Calculated properties

Ge substituting for Sb in AuSnSb (space group P213) (1 in 8) was studied in PBEsol, where its density of states N(E) averaged over approximately EF ± 0.4 eV equals 0.412 states/eV per atom.